compound & space group & functional & mixing enthalpy with respect to P$\bar{4}$3m Si$_{5}$C$_{3}$ and P$\bar{4}$3m Ge$_{5}$C$_{3}$ [meV per atom] \\
\hline
C$_{3}$Ge$_{4}$Si & P$\bar{4}$3m & SCAN & 64.67 \\